DFT results

* Al4AsP3 in P-43m: GGA-PBEsol atomic volume 21.0 Å³ per atom